First-principles data

| compound | symmetry | case | functional | ε⊥ (normal to the (0001) plane) [%] |
|---|---|---|---|---|
| Ga₂NP | P3m1, #156 | ε_biax = -1% in the (0001) plane | PBEsol | 0.463 |
| Ti₂AlN | P6₃/mmc, #194 | ε_biax = -0.8% in the (0001) plane | PBE | 0.504 |